Computed values

1. Ag2FeNi3O8 (space group R-3m): MACE-MPA-0 (machine-learned potential) (remark: without LO-TO splitting) highest phonon wavenumber at q = 0 (without LO–TO splitting) 521 cm^-1